Simulation summary

Task: estimate the r²SCAN result for V_O with added F near the a-Al₂O₃/a-InGaZn₄O₇ interface (0.4 Å into the amorphous Al2O3 from interface 2) (remark: one site in one model; shallow levels aren't counted).
Answer: stable charge state across the a-InGaZn₄O₇ band gap 1 e

Task: estimate the HSE06 result for V_O with added H near the a-HfO₂/a-InGaZn₄O₇ interface (1.0 Å into the amorphous HfO2 from interface 1) (remark: one site in one model; shallow levels aren't counted; the passivant doesn't stay bonded at the defect; includes a wider rearrangement of the stack; its depth differs with its charge).
Answer: stable charge state across the a-InGaZn₄O₇ band gap 3 e